When rhombohedral Al2SrB2O7 (R32) is calculated with DFT-LDA, the calculated bandgap is 4.58 eV. When rhombohedral ordered Cd0.75Zn0.25Se (R3m) is calculated with Stillinger-Weber (force field), the average volume per atom is 26.3 Å³/atom.